DFT results

monoclinic Se3 Y1 Zr1 (P21/m, No. 11), (010) surface plane, thickness t = 3.8 Å by HISS (remark: doubtful: this k-mesh is coarse for a metal) → conduction band minimum below the vacuum level 3.91 eV
monoclinic ordered InSe0.75S0.25 (Pm, No. 6), sheet, 1 ML by HSE12 (remark: doubtful) → conduction band minimum below the vacuum level 3.98 eV